DFT results

| Compound | Space group | Case | Method | Remark | Photon energy at which the absorption coefficient reaches 1 μm⁻¹ [eV] |
|---|---|---|---|---|---|
| Al4BiSe5 | Pmm2 | gap: HSE06, wavelength: 589, thickness: 500 | r2SCAN+rVV10 with independent particles and HSE06's gap, where absorption reaches 1 per μm | by direct transitions alone, 0.66 eV above the indirect gap | 2.23 |
| MgSr2P2 | P21/c | gap: HSE06, wavelength: 589, thickness: 500 | r2SCAN+rVV10 with independent particles and HSE06's gap, where absorption reaches 1 per μm | - | 2.52 |
| HfSe2S | P21/m | gap: HSE06, wavelength: 589, thickness: 500 | r2SCAN+rVV10 with independent particles and HSE06's gap, where absorption reaches 1 per μm | by direct transitions alone, 0.51 eV above the indirect gap | 1.58 |
| magnesium hexafluorosilicate | R-3 | gap: HSE06, wavelength: 157, thickness: 500 | r2SCAN with independent particles and HSE06's gap, where absorption reaches 1 per μm | - | 10.96 |